Calculated properties

Within LDA on r2SCAN+rVV10 geometries, a free-standing (-111) film of 6 cation layers cut from monoclinic (P21/c) Hf0.5Zr0.5O2 (Hf and Zr in alternate planes, bare, doped with 1 Si for Hf per 44 Å² cell, dopants in the second cation layer) (remark: not checked against measurements) is found to have a solution energy (taking up α-cristobalite and giving off monoclinic HfO2) of 1.926 eV per Si and a change on doping in the vacuum-level step (face near the dopants minus far face) of -0.35 eV.